At the PBEsol level, O substituting for S (site 1 of 2) in Zr4S2Se5Te in P3m1 (1 in 6) (remark: doubtful: it includes the strain energy of another functional's geometry) shows an energy of substitution of -2.26 eV.